DFT results

| Crystal | Space group | Case | Method | Remark | E_surf [J m⁻²] |
|---|---|---|---|---|---|
| (11-20) rhombohedral Ga4InAs3Sb2 surface | R3m | slab thickness = 8.4 Å | DFT (PBEsol) | - | 0.54 |
| (100) tetragonal Zn2ZrSb surface | I-4m2 | slab thickness = 6.0 Å | DFT (PBEsol) | - | 1.38 |
| YNi2SiP | I4mm | (100) surface, 5.8 Å film | MS-B86bl | doubtful: it includes the strain energy of another functional's geometry | 1.73 |
| (11-20) rhombohedral ordered Sn0.25Ge0.75 surface | R-3 | slab thickness = 15.5 Å | MACE-MPA-0 (machine-learned potential) | - | 0.58 |
| (100) tetragonal In5N2P2Sb surface | I-4m2 | slab thickness = 5.9 Å | vdW-DF3-opt2 | doubtful: it includes the strain energy of another functional's geometry | 0.72 |
| (110) tetragonal CuPt2W surface | P4/mmm | slab thickness = 7.8 Å | SOGGA | doubtful: it includes the strain energy of another functional's geometry | 2.92 |
| (110) cubic CaLi2Ge surface | Fm-3m | slab thickness = 13.9 Å | DFT (PBEsol) | - | 0.82 |
| (110) tetragonal AlFe5Si4 surface | P4/mmm | slab thickness = 7.8 Å | DFT-LDA | doubtful: it includes the strain energy of another functional's geometry | 2.62 |
| (100) tetragonal ordered CdS0.2Te0.8 surface | I-4m2 | slab thickness = 6.8 Å | MACE-MPA-0 (machine-learned potential) | - | 0.20 |
| (111) cubic MgBa2H6 surface | Fm-3m | slab thickness = 4.6 Å | PET-MAD-S 1.6 (machine-learned potential) | - | 0.33 |
| (001) tetragonal Ag5Pd4 surface | I4/mmm | slab thickness = 7.9 Å | r²SCAN+D3(BJ) | - | 1.77 |
| NiTaO4 | I41md | (110) surface, 7.0 Å film | r²SCAN+rVV10 | doubtful: it includes the strain energy of another functional's geometry | 1.32 |
| (101) tetragonal Pt3Mg5 surface | I4/mcm | slab thickness = 9.4 Å | r²SCAN+SOC | doubtful: it includes the strain energy of another functional's geometry | 1.12 |
| (11-20) rhombohedral Co2Fe2Mn3 surface | R-3m | slab thickness = 4.8 Å | hybrid DFT (HSE06) | doubtful: it includes the strain energy of another functional's geometry | 2.97 |
| (010) orthorhombic Al3NiY surface | Pnma | slab thickness = 6.0 Å | rev-vdW-DF2 | doubtful: it includes the strain energy of another functional's geometry | 1.66 |
| (110) tetragonal Al5Ni2Pt2Rh surface | P4/mmm | slab thickness = 6.2 Å | DFT (r2SCAN) | - | 1.54 |
| (010) orthorhombic In4PdIrBa2 surface | Amm2 | slab thickness = 9.0 Å | hybrid DFT (HSE06) | doubtful: it includes the strain energy of another functional's geometry | 0.83 |
| KPtF6 | R-3 | (11-20) surface, 3.7 Å film | DFT (r2SCAN) | - | 0.15 |
| CsAuC2 | P4/mmm | (110) surface, 10.0 Å film | DFT (r2SCAN) | - | 0.14 |
| Mg2Sc6O | Fm-3m | (111) surface, 10.4 Å film | hybrid DFT (HSE06) | doubtful: it includes the strain energy of another functional's geometry | 1.22 |
| (010) monoclinic AlZnCu4 surface | C2/m | slab thickness = 5.2 Å | DFT (r2SCAN) | - | 1.66 |
| (010) orthorhombic Cu5PtSc6 surface | Cmmm | slab thickness = 20.5 Å | DFT (PBEsol) | - | 1.46 |
| (100) tetragonal PoGa2Se4 surface | I4/m | slab thickness = 3.8 Å | DFT-LDA | doubtful: it includes the strain energy of another functional's geometry | 0.48 |
| (110) tetragonal Ni2CoFe2Mn surface | P4mm | slab thickness = 6.9 Å | MEAM (force field) | - | 2.00 |